DFT results

* Ga₂In₂SSe₃ in P3m1, Cd(Ga) defect (site 2 of 2), 1 in 8: PBE+D3(BJ) substitution energy E_sub 0.8 eV